DFT (r2SCAN) run on bcc tungsten finished: bulk modulus = 320 GPa; vs observed: bulk modulus 323.2 GPa (bcc)
DFT (PBEsol) run on In2SiGeO7 in Cm, +1.6% uniaxial strain along [001], other dimensions held finished: average distance from each atom to its closest neighbor = 1.769 Å, distance from oxygen to the closest atom in its first coordination shell = 1.617 Å, longest O–neighbour distance in the first coordination sphere = 1.766 Å